| Compound | Symmetry | Theory | Result | experiment |
|---|---|---|---|---|
| face-centered cubic nickel | - | DFT-PBEsol | net magnetization 0.60 μB per atom | saturation moment per atom 0.6 μB (fcc) |
| MoNb | No. 65 | DFT (r2SCAN) | aggregate shear-wave velocity VS 2.734 km/s; θD from the mean sound velocity 358.8 K | Nb0.5Mo0.5 (alloy, bcc, Im-3m): Debye temperature 380 K (calorimetric) |